Computed values

r²SCAN+rVV10//rev-vdW-DF2 predicts that MoO2Br2* + H* → MoO2Br* + HBr* on Mo(110) predosed to 10.7 H per nm² (lateral cell area: 1.12 nm²) (remark: the same calculation in rev-vdW-DF2 missed its lab check on clean surfaces' barriers; it may split as it lands; only an estimate, as no saddle converged) has an activation barrier from the separately adsorbed reactants of 3.00 eV.

optB88-vdW//rev-vdW-DF2 predicts that the reaction acac* + NH3* → Hacac* + NH2* on Ru(10-15) (Hacac: acetylacetone (enol), acac: acetylacetonate) (remark: the same calculation in rev-vdW-DF2 missed its lab check) has an activation barrier from the separately adsorbed reactants of 0.90 eV.

rev-vdW-DF2 gives the reaction Rh(EtCp)(CO)2* + O* → Rh(CO)2* + cyclo[C(CH2CH3)(O)CHCHCHCH]* on Rh(111) (remark: this method missed its lab check; the saddle is only one stage's, and another may be higher; DFT didn't follow the whole path) an activation barrier from the separately adsorbed reactants of 1.77 eV.

RPBE//rev-vdW-DF2 gives the surface reaction BF* + H* → HF* + B* on the Ir(111) surface (remark: the saddle is only one stage's, and another may be higher; DFT didn't follow the whole path) an activation barrier from the separately adsorbed reactants of 2.25 eV.

RPBE//rev-vdW-DF2 predicts that the reaction MoH* + H* → Mo* + H2* on Si-terminated hexagonal MoSi2(10-11) (remark: probably too high; only an estimate, as no saddle converged) has an activation barrier from the separately adsorbed reactants of 0.61 eV.